| formula | symmetry | case | functional | result |
|---|---|---|---|---|
| ZnSiTe3 | R3m | sheet, 1 layer | rev-vdW-DF2 | mean distance to the nearest neighbour 2.727 Å; height between the outermost atoms 6.730 Å; lattice constant a 3.884 Å |
| CuAg | No. 156 | - | PET-OMat-S (machine-learned potential) | energy of formation 0.1 eV per atom |